Formula	System	Theory	Remark	Result
Pt<sub>2</sub>B (10-10)/Sr<sub>2</sub>Sn (001) interface	-	r2SCAN+rVV10	-	d<sub>min</sub> (film–substrate) 2.68 angstrom; interfacial dipole 2.54 eV
film of AgInS<sub>2</sub> (110) on AlGaAs<sub>2</sub> (112) [zincblende (110)], lattice match 2	-	r2SCAN+rVV10 with HSE06 band edges	not checked against measurements	valence band discontinuity ΔE<sub>v</sub> (positive if higher in AgInS<sub>2</sub>) -0.73 eV; conduction band discontinuity ΔE<sub>c</sub> (positive if higher in AgInS<sub>2</sub>) -1.03 eV
CdO (100)/SrSe (100) interface	-	r2SCAN+rVV10	-	W<sub>sep</sub> 0.71 J m-2; d<sub>min</sub> (film–substrate) 2.64 angstrom; interfacial dipole -0.10 eV
Ta (110)/cubic LaAlO<sub>3</sub> (110) interface	-	r2SCAN+rVV10	-	d<sub>min</sub> (film–substrate) 2.15 angstrom; interfacial dipole 1.99 eV
PrB<sub>6</sub> (111)/CuAl (10-1) interface	-	r2SCAN+rVV10	-	W<sub>sep</sub> 1.57 J m-2; d<sub>min</sub> (film–substrate) 2.03 angstrom; contact potential across the interface -0.51 eV
Al3Ni on amorphous Al2O3	-	DFT (r2SCAN)	a learned potential made the glass	workfunction of the detached gate metal 4.161 eV; unrelaxed work of separation 1.516 J m-2
ErNiSb (110)/CaMg<sub>2</sub>N<sub>2</sub> (0001) interface	-	r2SCAN+rVV10	-	W<sub>sep</sub> 1.30 J m-2; d<sub>min</sub> (film–substrate) 2.30 angstrom; interfacial dipole 1.94 eV
crystalline W<sub>3</sub>YN<sub>4</sub>–a-HfSiO<sub>4</sub> interface, with 7 O/nm² at the interface	-	DFT (r2SCAN)	a learned potential made the glass	workfunction of the detached gate metal 3.891 eV
AlAsP (P fraction 0.6875)–AlGaP (Al fraction 0.9375) heterointerface, pseudomorphic on In<sub>0.0625</sub>Ga<sub>0.9375</sub>P(001)	-	HSE06 + spin-orbit coupling	-	conduction band discontinuity ΔE<sub>c</sub> (positive if higher in Al<sub>0.9375</sub>Ga<sub>0.0625</sub>P) 0.014 eV; valence band discontinuity ΔE<sub>v</sub> (positive if higher in AlAs<sub>0.3125</sub>P<sub>0.6875</sub>) 0.242 eV; theoretical bandgap of AlAs<sub>0.3125</sub>P<sub>0.6875</sub> 1.990 eV; theoretical bandgap of Al<sub>0.9375</sub>Ga<sub>0.0625</sub>P 2.246 eV
a-La<sub>0.9</sub>Al<sub>0.1</sub>O<sub>1.5</sub> on top of GaN	-	r2SCAN with hybrid band edges	a learned potential made the glass	valence band discontinuity ΔE<sub>v</sub> (positive if higher in GaN) 0.322 eV
MoSi<sub>2</sub> (110)/KMgH<sub>3</sub> (110) interface	-	r2SCAN+rVV10	this method failed a lab check: work of separation	W<sub>sep</sub> 1.56 J m-2
selenium replacing germanium or silicon at the interface of Si<sub>0.5</sub>Ge<sub>0.5</sub> grown on (001)-oriented germanium	1.55×10¹⁴ per cm²	hybrid DFT (HSE06)	the alloy is an ordered stand-in	substitutional impurity energy in the bulk of the germanium, referenced to the principal interfacial site 0.18 eV; energy difference ΔE for Ge-site substitution in the first Si<sub>0.5</sub>Ge<sub>0.5</sub> atomic layer, measured from the main interface site 0.00 eV; E(Ge site, 2nd Si<sub>0.5</sub>Ge<sub>0.5</sub> atomic layer) − E(main interface site) 0.00 eV; ΔE (substituting for Ge in bulk Si<sub>0.5</sub>Ge<sub>0.5</sub>, relative to the main interface site) -0.04 eV
monolayer HfSe2 on Cu(111)	-	r2SCAN+rVV10 with HSE06 band edges	this method failed a lab check: a barrier's change between two contacts, against spectra	electron injection barrier 0.171 eV; hole injection barrier 0.965 eV
NbSb<sub>2</sub> (20-1)/SrO (100) contact	-	r2SCAN+rVV10 with HSE06 band edges	this method failed a lab check: a barrier's change between two metals on one substrate	electron injection barrier 2.37 eV; hole injection barrier 2.41 eV
YRh5 on AlGaSb2(110)	-	r2SCAN with HSE06 band edges	this method failed its lab check	electron injection barrier 0.50 eV; hole injection barrier 0.35 eV
film of CaPdF<sub>6</sub> (11-20) on PrOCl (001)	-	r2SCAN+rVV10 with HSE06 band edges	4f levels left out	valence band discontinuity ΔE<sub>v</sub> (positive if higher in CaPdF<sub>6</sub>) -2.51 eV; conduction band discontinuity ΔE<sub>c</sub> (positive if higher in CaPdF<sub>6</sub>) -3.97 eV
TiGe<sub>2</sub> (111)/PbZrO<sub>3</sub> (100) contact	-	r2SCAN+rVV10 with HSE06 band edges	this method failed a lab check: a barrier's change between two metals on one substrate	electron injection barrier 2.01 eV; hole injection barrier 1.52 eV
ZrCr<sub>2</sub> on a diamond (110) substrate	-	DFT (r2SCAN)	-	γ<sub>int</sub> 3.18 J m-2
film of B<sub>6</sub>As (10-11) on Zn<sub>2</sub>V<sub>2</sub>O<sub>7</sub> (110)	-	r2SCAN+rVV10 with HSE06 band edges	-	valence band discontinuity ΔE<sub>v</sub> (positive if higher in B<sub>6</sub>As) 1.57 eV; conduction band discontinuity ΔE<sub>c</sub> (positive if higher in B<sub>6</sub>As) 1.51 eV
TaB<sub>2</sub> (0001)/Hf<sub>5</sub>Ge<sub>3</sub> (0001) interface	-	r2SCAN+rVV10	-	W<sub>sep</sub> 4.37 J m-2; d<sub>min</sub> (film–substrate) 2.69 angstrom; contact potential across the interface 0.74 eV
CdF<sub>2</sub> (111) (fluorite structure) covered by TiN (001)	-	r2SCAN+rVV10	-	interfacial distance 1.93 angstrom
NbCrN on a Si (111) substrate	-	DFT (r2SCAN)	-	γ<sub>int</sub> 0.47 J m-2
Bi<sub>2</sub>Ir<sub>2</sub>O<sub>7</sub> (111)/RbSmO<sub>2</sub> (0001) interface	-	r2SCAN+rVV10	this method failed a lab check: work of separation	W<sub>sep</sub> 0.71 J m-2
Pm-3n Nb3Ge(100) on P213 RhSi(100)	-	r2SCAN+rVV10	-	W<sub>sep</sub> 3.31 J m-2; d<sub>min</sub> (film–substrate) 2.45 angstrom; contact potential across the interface -0.89 eV